CsLiPdH2 (I4mm) by r2SCAN => mean atomic volume 19.8 Å³/atom
Mg2SnS3O (Cm), +3.6% shear strain between [001] and [010] by DD-r2SCANH => computed band gap E_g 1.98 eV
WNbFe (Imma) by HISS => DOS within ~0.2 eV of E_F 0.394 states/eV per atom, spin polarization around the Fermi energy -1.66 %, highest spin moment of any atom 2.717 Bohr magnetons
Na2ScO6Br (R-3) by HSE06 => mean atomic volume 10.8 Å³/atom
BaMg2Zn (R3m) by r2SCAN => ρ(300 K) 50.8 uOhm cm
InGa5P5Sb (P3m1), on the lattice of InGa5As5Sb by PET-OMat-S (machine-learned potential) (remark: without LO-TO splitting) => highest-frequency Γ mode without LO–TO splitting 316 cm-1
Ti4IrCu (P4/mmm) by LDA => mean atomic volume 14.6 Å³/atom
CuAgCdGeTe4 (I-4) by PET-OMAD-S (machine-learned potential) => mean atomic volume 29.7 Å³/atom
LaPd (Cmcm) by AM05 => mean atomic volume 24.6 Å³/atom
VFe3 (Pm-3m), +0.5% uniaxial strain along [111] by r2SCAN (remark: doubtful) => lowest Γ-point phonon frequency excluding acoustic modes (imaginary reported as negative) 177.9 cm-1
HgIn2Te3Se (Cm) by AM05 => hole effective mass (harmonic mean over directions) 0.468 m0, mixing enthalpy with respect to P-42m HgIn2Se4 and P-42m HgIn2Te4 5.028 meV/atom
TaGe (I41md) by HSE12s => computed band gap E_g 0.00 eV
Na2PbSnCl6 (R3) by HLE17 => computed band gap E_g 4.23 eV
AlB3Sb4 (R3m) by SevenNet-0 (machine-learned potential) => mean atomic volume 20.6 Å³/atom
K6O2S (P-31m), at 1.5 GPa by HSE06 => mean atomic volume 28.6 Å³/atom
Al2Se2Te (I41md), -3% uniaxial strain along [100] by PBEsol => ε_s 8.8